Calculated properties

r2SCAN meta-GGA run on Pb4CdTe3Se2 [C2/m, No. 12] finished: avg. distance from Te to its 6 NNs = 3.199 Å, avg. distance from Se to its 6 NNs = 3.109 Å
r2SCAN meta-GGA run on Li2YSbTe3Se [Pm, No. 6] finished: avg. distance from Te to its 6 NNs = 3.104 Å, avg. distance from Se to its 6 NNs = 2.866 Å
HSE06 hybrid DFT run on Ba6Se3Te2S [C2/m, No. 12] finished: avg. distance from Te to its 6 NNs = 3.425 Å, avg. distance from S to its 6 NNs = 3.267 Å
HSE06 hybrid DFT run on Pb6S2TeSe3 [Amm2, No. 38] finished: avg. distance from Te to its 6 NNs = 3.148 Å
r2SCAN meta-GGA run on Rb2AcYTeS3 [Pm, No. 6] finished: avg. distance from Te to its 6 NNs = 3.331 Å, avg. distance from S to its 6 NNs = 3.200 Å
r²SCAN+D3(BJ) run on Sb4Se4TeS [P2/m, No. 10] finished: avg. distance from Te to its 6 NNs = 3.080 Å, avg. distance from S to its 6 NNs = 2.966 Å
r2SCAN meta-GGA run on Sr2CaSnTe3Se [Pm, No. 6] finished: avg. distance from Te to its 6 NNs = 3.259 Å, avg. distance from Se to its 6 NNs = 3.166 Å
r2SCAN meta-GGA run on KRbLaYTeS3 [Pm, No. 6] finished: avg. distance from Te to its 6 NNs = 3.279 Å, avg. distance from S to its 6 NNs = 3.131 Å
r2SCAN meta-GGA run on KRbLaYTe3S [Pm, No. 6] finished: avg. distance from Te to its 6 NNs = 3.358 Å, avg. distance from S to its 6 NNs = 3.277 Å
DFT (PBEsol) run on SnPb3STe2Se [Pm, No. 6] finished: avg. distance from Te to its 6 NNs = 3.183 Å, avg. distance from Se to its 6 NNs = 3.063 Å
HSE06 hybrid DFT run on Ca6SeTeS4 [C2, No. 5] finished: avg. distance from Te to its 6 NNs = 3.053 Å, avg. distance from S to its 6 NNs = 2.898 Å
HSE06 hybrid DFT run on Ca4MgTe2S3 [Imm2] finished: avg. distance from Te to its 6 NNs = 3.039 Å
r2SCAN meta-GGA run on Pb2Sn2Se2TeS [Cm, No. 8] finished: avg. distance from Te to its 6 NNs = 3.196 Å, avg. distance from S to its 6 NNs = 3.001 Å